Calculated properties

Q: What does r²SCAN give for the (001) surface of barium disulfate (BaS2O7) (space group P-1, #2) (outermost layer half a plane of Ba, subsurface 3 O)?
A: The unoccupied surface-state position below the conduction band edge is 0.14 eV and the direction-averaged surface stress (tensile positive) is 0.1 N/m.

Task: estimate the r2SCAN+rVV10 result for the (101) surface of Te3SeO8 (space group P-1, #2) (outermost layer O, subsurface O, Se, O, Te (out of Te2O), TeO (out of Te2O), 2 O, O, O and Te).
Answer: unoccupied surface-state position below the conduction band edge 0.16 eV and direction-averaged surface stress (tensile positive) 0.1 N/m

Q: What does r²SCAN give for the (10-1) surface of Sr3Ga3N5 (space group P-1, #2) (outermost layer Sr, subsurface Ga)?
A: The unoccupied surface-state position below the conduction band edge is 0.56 eV and the direction-averaged surface stress (tensile positive) is 1.8 N/m.

Task: estimate the r2SCAN+U result for the (10-10) surface of MgZnMnF6 (space group P-31c, #163) (outermost layer half a plane of Mn2F4, subsurface MgZnF4).
Answer: unoccupied surface-state position below the conduction band edge 0.13 eV and direction-averaged surface stress (tensile positive) -0.4 N/m

Q: What does r²SCAN give for the (10-1) surface of La3AlCrS7 (space group P2_1, #4) (outermost layer 0.5 S (out of LaS), subsurface half a plane of Cr, S, S, LaS0.5 (out of LaS) and LaS)?
A: The unoccupied surface-state position below the conduction band edge is 0.14 eV and the direction-averaged surface stress (tensile positive) is 0.2 N/m.

Q: What does r2SCAN+U give for the (11-20) surface of CuCrO2 (space group R-3m) (ending in CuCrO2 over CuCrO2)?
A: The unoccupied surface-state position below the conduction band edge is 0.78 eV and the direction-averaged surface stress (tensile positive) is 0.5 N/m.

Task: estimate the r²SCAN result for the (100) surface of sulvanite-type copper tantalum sulfide (space group P-43m, #215) (outermost layer half a plane of Cu, subsurface 2 S).
Answer: unoccupied surface-state position below the conduction band edge 0.38 eV and direction-averaged surface stress (tensile positive) -0.1 N/m

Q: What does r²SCAN give for the (01-12) surface of PdHfF6 (space group R-3, #148) (outermost layer F, subsurface 2 F)?
A: The unoccupied surface-state position below the conduction band edge is 0.90 eV and the direction-averaged surface stress (tensile positive) is 0.1 N/m.

Task: estimate the r2SCAN+rVV10 result for the (110) surface of Ga2SiTe (space group I-42d, #122) (outermost layer Ga, subsurface SiTe).
Answer: unoccupied surface-state position below the conduction band edge 0.27 eV and direction-averaged surface stress (tensile positive) 0.6 N/m

Q: What does r2SCAN+U give for the (10-12) surface of Ca2VO3 (space group P-3m1, #164) (outermost layer Ca2VO3, subsurface Ca2VO3)?
A: The unoccupied surface-state position below the conduction band edge is 1.16 eV and the direction-averaged surface stress (tensile positive) is 2.2 N/m.

Task: estimate the r2SCAN+U result for the (001) surface of orthorhombic bismuth chromite (outermost layer 2 O, subsurface O).
Answer: unoccupied surface-state position below the conduction band edge 0.91 eV and direction-averaged surface stress (tensile positive) 0.8 N/m

Q: What does r²SCAN give for the (112) surface of ZnBeSe2 (space group P-4m2, #115) (outermost layer Se, subsurface ZnBe)?
A: The unoccupied surface-state position below the conduction band edge is 0.17 eV and the direction-averaged surface stress (tensile positive) is 0.4 N/m.

Q: What does r2SCAN+U give for the (110) surface of Rb2Mn3O4 (space group C2/c, #15) (outermost layer Rb, subsurface O)?
A: The unoccupied surface-state position below the conduction band edge is 0.33 eV and the direction-averaged surface stress (tensile positive) is 0.5 N/m.

Q: What does r²SCAN give for the (111) surface of ZnTa2N4 (space group Fd-3m, #227) (outermost layer half a plane of Ta, subsurface Zn)?
A: The unoccupied surface-state position below the conduction band edge is 0.34 eV and the direction-averaged surface stress (tensile positive) is -2.1 N/m.

Task: estimate the r²SCAN result for the (103) surface of AgCuAl2S4 (space group I-42m, #121) (outermost layer half a plane of Ag, subsurface S).
Answer: unoccupied surface-state position below the conduction band edge 0.20 eV and direction-averaged surface stress (tensile positive) 0.6 N/m

Task: estimate the r²SCAN result for the (101) surface of BaLa2ZnO5 (space group I4/mcm, #140) (outermost layer half a plane of O, subsurface La).
Answer: unoccupied surface-state position below the conduction band edge 0.28 eV and direction-averaged surface stress (tensile positive) 0.2 N/m

Task: estimate the r²SCAN result for the (11-1) surface of Ba3Y2Cu2PtO10 (space group C2/m, #12) (outermost layer O, subsurface BaCu).
Answer: unoccupied surface-state position below the conduction band edge 0.82 eV and direction-averaged surface stress (tensile positive) 1.0 N/m

Q: What does r2SCAN+U give for the (001) surface of Th2S3-type titanium sesquioxide (outermost layer TiO, subsurface O)?
A: The unoccupied surface-state position below the conduction band edge is 0.34 eV and the direction-averaged surface stress (tensile positive) is -0.2 N/m.

Task: estimate the r2SCAN+U result for the (110) surface of MnFeO(BO3) (space group Pnma) (ending in half a plane of O over B).
Answer: unoccupied surface-state position below the conduction band edge 0.37 eV and direction-averaged surface stress (tensile positive) 2.1 N/m

Q: What does r²SCAN give for the (01-11) surface of Sr2MgH6 (space group P-3m1, #164) (outermost layer 2 H, subsurface H)?
A: The unoccupied surface-state position below the conduction band edge is 0.12 eV and the direction-averaged surface stress (tensile positive) is 0.4 N/m.

Q: What does r2SCAN+rVV10 give for the (10-10) surface of Sr2CaBi2 (space group P-3m1, #164) (outermost layer half a plane of Ca, subsurface SrBi)?
A: The unoccupied surface-state position below the conduction band edge is 0.21 eV and the direction-averaged surface stress (tensile positive) is 0.4 N/m.

Task: estimate the r²SCAN result for the (11-1) surface of palladium(II) sulfate (PdSO4) (space group C2/c, #15) (outermost layer O, subsurface SO).
Answer: unoccupied surface-state position below the conduction band edge 0.11 eV and direction-averaged surface stress (tensile positive) -0.4 N/m

Q: What does r²SCAN give for the (11-23) surface of ilmenite-type zinc metasilicate (space group R-3, #148) (outermost layer Zn, subsurface 2 O)?
A: The unoccupied surface-state position below the conduction band edge is 0.66 eV and the direction-averaged surface stress (tensile positive) is -0.2 N/m.

Q: What does r2SCAN+rVV10 give for the (010) surface of NH4Sn(SO4)F (space group P21/c) (ending in SnO over SO)?
A: The unoccupied surface-state position below the conduction band edge is 0.27 eV and the direction-averaged surface stress (tensile positive) is 0.3 N/m.